Crystal	System	Method	Remark	Core-level O 1s binding energy (from the vacuum level of the adsorbate-free surface, calibrated to one measured line) [eV]	Core-level O 1s binding-energy shift (relative to the substrate's own line) [eV]
bare m-HfO2(001) surface	O atom (bonded to H and C, and to 2 Hf of the surface; donating an H bond to O) of intact adsorbed EtOH, areal coverage of 0.95 per square nanometer	PBEsol ΔSCF on r2SCAN+rVV10 geometries	its lab check passed, but had no case like this; the surface is metastable, as it has a lower form; at best metastable, as a reacted form is lower	539.36	3.18
a-Al2O3 functionalized with OH at 7.2 groups/nm²	surface O atom (bonded to H and 2 Al; donating an H bond to O; 2.5 Å below the adsorbate-free surface's top heavy atom) beside reacted AlMe3 (split into C2H6Al (on O) and CH3 (on Al)), areal coverage of 0.90 per square nanometer	HSE06 ΔSCF on r2SCAN+rVV10 geometries	its lab check passed, but had no case like this; one small patch, and a learned potential made the glass; the surface is metastable, as it has a lower form; other products may be lower	538.19	2.20
α-quartz SiO2(0001) with 9.7 geminal silanols per nm²	surface O atom (bonded to Si; accepting an H bond from N, accepting an H bond from O; 0.1 Å below the adsorbate-free surface's top heavy atom) beside reacted Sn(NMe2)4 (turned into C8H26N4Sn (with H2 from the slab, on O)), coverage 0.70 per nm²	HSE06 ΔSCF on r2SCAN+rVV10 geometries	its lab check passed, but had no case like this; other products may be lower	535.54	-2.44